| Crystal | Space group | Case | Theory | ⁶⁹Ga nuclear quadrupole coupling eQV_zz/h [MHz] | Spin density integrated over the atom's Voronoi cell [electrons] |
|---|---|---|---|---|---|
| wurtzite GaN | P63mc | Fe on Ga's site next to O on N's site, charge 0, spin 2, about Cs symmetry, nucleus: Ga with 4 N at 1.90 to 1.96 Å, 3.28 Å from the atom with the most spin | PBEsol on HSE06 geometries | -14.0 | 0.002 |